compound & space group & theory & magnetization M [μ_B/atom] \\
\hline
C$_{4}$H$_{8}$CuO$_{6}$ & P$\bar{1}$ & r2SCAN+rVV10 & 0.00 \\
SrV(AsO4)2 & C2/m & r2SCAN+U & 0.00 \\
FeRuRh$_{2}$Ir$_{4}$ & P4/mmm & r²SCAN & 0.00 \\
Ti$_{10}$CoSb$_{5}$ & I422 & r²SCAN & 0.00 \\
HfVAl & Amm2 & r²SCAN & 0.00 \\
Y$_{2}$MnTe$_{4}$ & Fd$\bar{3}$m & r2SCAN+rVV10 & 0.00 \\
PaTcO$_{5}$ & C2/c & r²SCAN & 0.29 \\
NbVCrRu & P4mm & r²SCAN & 0.01 \\
RbPdRhF$_{6}$ & Imma & r²SCAN & 0.00 \\
Sc2Co3Si5 & C2/c & r²SCAN & 0.00 \\
SrAgPuS$_{3}$ & Cmcm & r²SCAN & 0.83 \\
Ca$_{8}$GaSn$_{2}$ & C2/m & r²SCAN & 0.17 \\
Ag$_{2}$TcF$_{8}$ & C2/m & r2SCAN+rVV10 & 0.09 \\
NbFeCoIr & Pmmm & r²SCAN & 0.69 \\
V2MnSi6 & C222 & r²SCAN & 0.11 \\
Sc$_{5}$HfAl$_{2}$ & Pbam & r²SCAN & 0.44 \\